First-principles data

At the DFT (PBEsol) level, Zn3CdO2SeS (P1) shows a polycrystalline longitudinal elastic wave velocity v_l of 4.840 km s⁻¹, a polycrystalline transverse sound velocity of 2.230 km s⁻¹ and a θ_D from the mean sound velocity of 292.6 K. According to r²SCAN+D3(BJ), ordered BiSeI0.5Br0.5 (Pm, #6) (+1.6% uniaxial deformation along [001]) has a calculated min. direct gap of 1.780 eV. According to DFT (r2SCAN), intermetallic BaScZn (P4/mmm, #123) has a calculated energy gap of 0.00 eV. At the DFT (PBEsol) level, ordered Mg0.4Cd0.6S0.6Te0.4 (R3m, #160) (+1.6% uniaxial deformation along [11-20]) (remark: doubtful: the gap is so narrow that the bands may be crossed or inverted) shows a calculated min. direct gap of 0.103 eV. At the DFT (r2SCAN) level, SrMo2O4 (strontium molybdenum oxide) (I4_1/amd, #141) shows a ρ_calc of 6.245 g/cm3, an avg. NN distance r_NN of 2.165 Å, an a-axis length of 7.011 Å, a unit-cell edge length c of 7.433 Å and a Sr-site bond length averaged over the 4 nearest neighbours of 2.377 Å. At the DFT (PBEsol) level, intermetallic ZrPtNiZn (Imm2, #44) shows a calculated energy gap of 0.00 eV. According to DFT (PBEsol), ordered Si0.5Ge0.5O2 (C222_1, #20) has an average volume per atom of 14.6 Å³ per atom. According to PET-OMat-S (machine-learned potential), intermetallic NbCoGa2 (P4/mmm, #123) has an enthalpy of formation of -0.26 eV per atom.